DFT results

- densified amorphous SiO2, one CH4 molecule, at one cell's bottleneck, in a ring of 8 Si and 8 O atoms, centred 1.65 Å from the nearest atom of the undisturbed glass, closest contact H to O 1.94 Å: transition-state theory on r2SCAN+rVV10 (remark: not checked against measurements; the glass is a bond-switching model; uncertain by an order of magnitude or more; a real film may be far more permeable) log_10 of the 25 °C dilute-gas permeability through that cell, expressed in mol s⁻¹ m⁻¹ Pa⁻¹ -60.2, log_10 of the 200 °C dilute-gas permeability through that cell, expressed in mol s⁻¹ m⁻¹ Pa⁻¹ -43.8, log_10 of the 400 °C dilute-gas permeability through that cell, expressed in mol s⁻¹ m⁻¹ Pa⁻¹ -35.4, log_10 of the 900 °C dilute-gas permeability through that cell, expressed in mol s⁻¹ m⁻¹ Pa⁻¹ -26.8
- non-polar orthorhombic HfO2 (space group Pbcn) doped with 3.12 cat.% Te, 0 GPa, Hf31TeO64 quasirandom supercell, single configuration: r2SCAN+rVV10 (remark: not checked against measurements) energy above the polar orthorhombic phase (Pca2_1) 70.4 meV per formula unit
- single Cu adatom on a (1×1) Co bilayer on Cu(111): transition-state theory on PBEsol (remark: not checked against measurements; the added element's arrangement is assumed; only a scale, as the barrier is under 3 kT) single-path hopping rate in the most favourable direction at 100 °C 1.3e+11 s⁻¹, single-path hopping rate in the most favourable direction at 250 °C 2.8e+11 s⁻¹, single-path hopping rate in the most favourable direction at 400 °C 4.3e+11 s⁻¹
- bare Mo(110), Cl atom (in C10H9ClHf; bonded to Hf, and to 3 Mo of the surface) of reacted HfCp2Cl2 (split into C10H9ClHf (on Mo), H (on Mo) and Cl (on Mo)), coverage 0.89 per nm²: r2SCAN ΔSCF on r2SCAN+rVV10 geometries (remark: its lab check passed, but had no case like this; other products may be lower) Cl 2p3/2 core-level binding energy relative to E_F (calibrated against one experimental peak) 199.76 eV
- wurtzite aluminum nitride, Zn on the Al site, net magnetization 1 μB (q = 0), 0 μB (q = -1): HISS (remark: from an extrapolated curve; such barriers missed their lab check, and real ones can be far lower) classical hole trapping barrier from configuration-coordinate potential energy curves, defect charge -1 before capture 0.12 eV
- clean W(110), ordered monolayer of the thiol C11H24S (R-SH → RS* + ½ H2, R = undecyl), 4.04 molecules/nm², 2 per cell: r2SCAN+rVV10 on rev-vdW-DF2 geometries (remark: not checked against measurements) grafting energy per molecule from the vapour onto the ungrafted surface (favourable when negative) -3.39 eV, work function of the bare surface 5.02 eV
- bare Ru(0001), reaction [C4H9S]* + Ru(EtCp)2 → EtCp* + [C4H9S]Ru(EtCp) (Ru(EtCp)2 = bis(ethylcyclopentadienyl)ruthenium) at a full inhibitor layer of butanethiol (bound by BuSH → C4H9S* + ½ H2; 5.7 per nm²), 1.57 nm² cell: optB88-vdW//r2SCAN+rVV10 (remark: not checked against measurements; from a constrained structure, not a true saddle) saddle-point energy relative to the isolated reactants 8.02 eV, reaction barrier from the adsorbed state 8.77 eV
- single Ta atom on freestanding pristine monolayer 1T-HfSe2, TS for passing through the sheet: r2SCAN+rVV10 out-of-plane distance from the center plane of the sheet 0.84 Å, Q_B(Ta) 1.08 e, Hirshfeld spin population of Ta, N↑ − N↓ 0.05 μ_B, total magnetic moment 1 μ_B, minimum Ta–Se distance 2.39 Å, minimum Ta–Hf distance 2.81 Å
- bixbyite In2O3 in Ia-3, Si on In's site next to interstitial O, in its lowest form at each charge: HSE06 (remark: not checked against measurements) double donor level (+/2+) above E_v 0.64 eV, pressure dependence of the (+2/+1) level above E_V, d(E_T − E_V)/dP -8 meV/GPa, d(E_C − E_T)/dp, +2/+1 level 45 meV/GPa
- Ca/Ti co-substituted wurtzite AlN with cation-site fractions of 12.5% Ca and 12.5% Ti, 0 GPa, one Al36Ca6Ti6N48 quasirandom supercell, lowest of the unconstrained ferroelectric switching paths found, 48 formula units: r2SCAN+rVV10 (remark: not checked against measurements) energy barrier for polarization reversal 58.1 meV per formula unit
- ZrO2, o-phase, Pbca, antipolar, on a (001) polar-phase template at +3% epitaxial strain, each phase in its own minimum-energy orientation: r²SCAN (remark: not checked against measurements) shortest pseudocubic lattice parameter 4.921 Å, intermediate-length cell edge in the pseudocubic setting 5.224 Å, longest pseudocubic axis 5.445 Å
- gaseous SiCl2(NH2)2⁻, doublet, anion of: diaminodichlorosilane: ωB97X-D3(BJ) (remark: the ion is at best metastable) distance between the central Si atom and a coordinating Cl atom 2.321 Å, distance between the central Si atom and a coordinating N atom 1.747 Å, Cl–Si–Cl valence angle 170 degrees, bond angle ∠(Cl–Si–N) 93 degrees, N–Si–N valence angle 116 degrees
- bare (0001) surface of α-Al2O3, C atom (in C5HF6O2; bonded to 3 F and C; one of 2 alike) of reacted hexafluoroacetylacetone (enol) (split into C5HF6O2 (on Al) and H (on O)), adsorbate coverage of 0.73 per nm²: PBEsol ΔSCF on r2SCAN+rVV10 geometries (remark: not checked against measurements; other products may be lower; less sure, as electrons probably drifted into a level that the hole pulls down) C 1s CLS (reference: C in gas-phase Hhfac, bonded to 3 F and C, heavy-neighbour distances 1.32, 1.34, 1.35, 1.54 Å) -0.75 eV
- pyrrole adsorbed on β-Si3N4(0001) with 6.0 NH2 and 6.0 NH per nm², coverage 0.67 per nm², intact: rev-vdW-DF2//r2SCAN+rVV10 (remark: not checked against measurements) ΔE_ads (negative means binding) -0.48 eV
- Mg/Ti co-substituted wurtzite GaN with cation-site fractions of 4.17% Mg and 4.17% Ti, 0 GPa, one Ga44Mg2Ti2N48 quasirandom supercell, lowest of the unconstrained ferroelectric switching paths found, 48 formula units: HSE06 on r2SCAN+rVV10 geometries (remark: not checked against measurements) energy barrier for polarization reversal 103.4 meV per formula unit
- the reaction CH3CH(O)CH2N(CH2)CH2* → CH3CH(O)CH2NCH2* + CH2* on Ni-terminated δ-Ni2Si(100) (axes b < a < c): rev-vdW-DF2 (remark: not checked against measurements) Δ_rE for separately adsorbed species 0.23 eV
- transition-state structure for Cl diffusing into RuAl(100) (Al termination), θ_Cl = 1.4 atoms/nm², between the lowest surface minimum and the lowest subsurface minimum at depth ≤ 2.15 Å: rev-vdW-DF2 (remark: the saddle leads to a state with a displaced host atom) lower frequency of the two Cl modes orthogonal to the reaction coordinate in a rigid host 302 cm-1, wavenumber ν̃ of the higher of two localised Cl modes across the path in a static lattice 335 cm-1
- isolated neutral Cs–Cs diatomic system, lowest electronic state found, classical scattering by the repulsive part of the potential, Cs striking Cs at rest, by laboratory energy: scalar-relativistic r2SCAN (remark: not checked against measurements) cross-section for nuclear stopping at an energy of 200 eV 718 eV Å², cross-section for nuclear stopping at an energy of 600 eV 1270 eV Å², cross-section for nuclear stopping at an energy of 2000 eV 2220 eV Å², cross-section for nuclear stopping at an energy of 6000 eV 3480 eV Å²
- substitutional N on the O site in amorphous In-Zn-O (In:Zn = 1:3), site: O, original coordination: 4 Zn (1.92, 1.96, 1.99, 2.02 Å): HISS (remark: a learned potential made the glass; not checked against measurements, and a related check on crystals missed; one site in one model) ΔE for filling V_O with ½N2 (q = 0 → -1, E_F = E_CBM, negative if favorable) 0.36 eV, ΔE for filling V_O with ½N2 (q = +2 → -1, E_F = E_CBM, negative if favorable) 0.40 eV
- the reaction SiH3SiH* → SiH3* + SiH* on Si-terminated tetragonal WSi2(112): optB88-vdW//rev-vdW-DF2 (remark: not checked against measurements) Δ_rE for separately adsorbed species -0.30 eV
- NiF adsorbed on Ni/Si-terminated NiSi(010) (axes b < a < c): r2SCAN+rVV10//rev-vdW-DF2 (remark: the same calculation in rev-vdW-DF2 missed its lab check) energy of formation from Ni(s), HF(g) and H2(g) -0.88 eV
- antipolar o-HfO2 (Pbca) containing 12.5% Al and 6.25% Ge on a cation basis plus compensating V_O on 3.12% of the O sublattice, 0 GPa, Hf26Al4Ge2O62 quasirandom supercell, single configuration: LDA (remark: not checked against measurements) shortest pseudocubic lattice parameter 4.945 Å, intermediate-length cell edge in the pseudocubic setting 4.982 Å, longest pseudocubic axis 5.086 Å
- gaseous CH2FCH2F⁻, doublet, in loosely held pieces, anion of: 1,2-difluoroethane: ωB97X-D3(BJ) (remark: the ion is at best metastable) ZPE 1.454 eV, lowest harmonic frequency 42 cm-1, maximum harmonic wavenumber ν̃_max 3180 cm-1
- gaseous GeMe(iPr), name: isopropyl(methyl)germanium: ωB97M-V//ωB97X-D3(BJ) (remark: not checked against measurements) adiabatic electron affinity (AEA) 0.60 eV
- Ge–Si oxidation reaction between HO2⁻ and the Ge(SiH3)(OH)2–SiH3 molecular cluster model of SiGe in aqueous solution, stepwise oxidation, etchant concentration 1 mol/L, no extra explicit H2O: PBE0-D3(BJ)/SMD//B3LYP-D4 (remark: this method missed its lab check; no saddle was found, so a constrained structure stands in for it; with so few waters the separated reactants lie too high, so the etchant seems too reactive) G_rel(TS2) at 25 °C (Ge–Si bond rupture, isolated reactants = 0) -17.1 kJ/mol
- 3C-SiC (F-43m) with Te on 6.25% of the Si sites (3.0×10²¹ cm⁻³), periodic array of neutral dopants, at the undoped r2SCAN lattice, no spin-orbit coupling: LAK on r2SCAN geometries (remark: not checked against measurements) Fermi velocity relative to that of the undoped band, corrected for supercell zone folding 0.96, spectral weight of the unfolded band at the Fermi surface 93 %, Te band character at E_F 23 %, contribution of the replaced host atom to the band at the Fermi surface before doping 5.0 %
- (001)-oriented polar orthorhombic Hf0.5Zr0.5O2 (space group Pca2_1) between short-circuited titanium-terminated TiN(111) electrodes, 8 cation layers thick, ordered alloy, rock-salt TiN strained to match the film, abrupt interfaces, single domain, polarization referenced to cubic fluorite, 1/6 extra O per outermost cation at the top interface, polarization pointing away from that interface: LDA on r2SCAN+rVV10 geometries (remark: the same calculation in HSE06 missed its lab check; the film became distorted at an interface) Schottky barrier for electrons Φ_Bn (P away from the contact) 0.64 eV, electron Schottky barrier height with polarization pointing toward the interface 0.45 eV, hole Schottky barrier height with polarization pointing away from the interface 3.33 eV, p-type Schottky barrier with polarisation pointing towards the interface 3.52 eV
- gaseous In(O)H, name: hydridooxoindium: CCSD(T)//ωB97X-D3(BJ) (remark: not checked against measurements) VIE 9.45 eV, first adiabatic ionization energy 9.20 eV, adiabatic electron affinity (AEA) 0.90 eV, VDE of the anion 1.87 eV
- rhombohedral Bi2Te3 in R-3m, C on Bi's site: HSE06 (remark: spin-orbit coupling matters here, and is left out; this method missed its lab check) donor level (0/+) above E_v 0.03 eV, donor level (0/+) below E_c 0.81 eV, acceptor level (−/0) above E_v 0.72 eV, acceptor level (−/0) below E_c 0.12 eV
- CH2CHCHCH2 adsorbed on the N/Ti termination of TiN(100): r2SCAN+rVV10//rev-vdW-DF2 (remark: the same calculation in rev-vdW-DF2 missed its lab check on binding energies) ΔG_ads (harmonic approximation, 200 °C, 10 Pa) -0.22 eV, ΔG_ads (harmonic approximation, 300 °C, 10 Pa) 0.05 eV, ΔG_ads (harmonic approximation, 400 °C, 10 Pa) 0.33 eV
- one Na atom on free-standing monolayer 1T-SnS2 with one S vacancy in the upper face, where it lands from above: r2SCAN+rVV10 (remark: this method missed its lab check) height above the mid-plane of the sheet 2.87 Å
- hexafluoroacetylacetone (enol) adsorbed on Ge(100)-(2×1), with one Cl on each dimer atom, molecularly adsorbed at 0.78 per nm²: r2SCAN+rVV10 (remark: not checked against measurements) ΔE_ads (negative means binding) -0.42 eV